Compound	Theory	Remark	Result
Cl on S's site in free-standing monolayer WS2 (2H) under 2% biaxial compression	rev-vdW-DF2	not checked against measurements	formation energy when neutral (from Cl2 gas and α-S) 1.52 eV
vacancy of W in free-standing monolayer WSSe (Janus 2H)	rev-vdW-DF2	not checked against measurements	formation energy when neutral (from bcc W) 5.63 eV
single Pt vacancy in a freestanding 1T-PtSe2 monolayer	r2SCAN+rVV10	depends on the cell's size; not checked against measurements	formation energy when neutral (from fcc Pt) 3.50 eV; formation energy when neutral (Pt-rich) 3.50 eV; formation energy when neutral (Se-rich) 2.44 eV
substitutional defect I_Se in an unsupported InSe sheet one monolayer thick	HSE06 hybrid DFT	depends on the cell's size; not checked against measurements	formation energy when neutral (from solid I and solid Se) 1.60 eV